First-principles data

Crystal  System  Method  Remark  Result
amorphous indium gallium zinc oxide with an atomic ratio of In:Ga:Zn = 1:3:6  Ga atom (with a share of the trapped electrons; neighbours O at 1.86, 1.93 and 1.95 Å; nearest metal Ga at 2.50 Å; 1.68 Å from the defect) at an O vacancy (charge 0; the missing O was bonded to 2 Ga and 1 Zn; nearest metals Ga at 1.3 Å, Ga at 1.7 Å, Zn at 2.3 Å, Ga at 3.1 Å and Zn at 3.1 Å)  DFT (r2SCAN)  not checked against measurements; a learned potential made the glass; with the core hole its sign may differ  initial-state ΔBE(Ga 1s) vs. the Ga mean in the defect-free film 0.07 eV; initial-state Ga 1s core-level shift (CLS) from the same atom's binding energy in the pristine structure 0.07 eV
reaction CHCHCHCCHO* + O* → CCHCHCCHO* + OH* on the Ir(111) surface  -  RPBE//rev-vdW-DF2  -  activation barrier from reactants adsorbed at infinite separation 1.47 eV
amorphous HfO2 with 6.7 OH per nm²  reaction O-[C4H12NSi]* + Hf(MeCp)2Me(OMe) → O-Hf(MeCp)2(OMe)* + [C4H12NSi]Me (Hf(MeCp)2Me(OMe) = methoxo(methyl)bis(methylcyclopentadienyl)hafnium) at a full inhibitor layer of bis(dimethylamino)dimethylsilane (bound by SiMe2(NMe2)2 + H* → SiC4H12N* + C2H7N; 1.7 per nm²), 1.19 nm² cell  HSE06-D3(BJ)//r2SCAN+rVV10  not checked against measurements; from a constrained structure, not a true saddle; one patch of a glass that a learned potential made; other bonds change too  ΔETS (vs. separated reactants) 3.25 eV; ETS − EIS, with the adsorbed state as initial state (IS) 4.09 eV
clean a-InGaZnO4 slab  surface Ga atom (bonded to 3 O, and to O of the adsorbate; 2.0 Å below the adsorbate-free surface's top heavy atom) beside intact adsorbed hexafluoroacetylacetone (enol), coverage 0.86 × 10¹⁴ cm⁻²  r2SCAN ΔSCF on r2SCAN+rVV10 geometries  its lab check passed, but had no case like this; one small patch, and a learned potential made the glass; at best metastable, as a reacted form is lower; a bond of the surface opens  Ga 2p3/2 binding energy shift relative to the substrate peak 0.67 eV; initial-state Ga 2p3/2 chemical shift referenced to the substrate signal 0.41 eV; core-hole screening contribution to the Ga 2p3/2 BE shift relative to the substrate signal 0.26 eV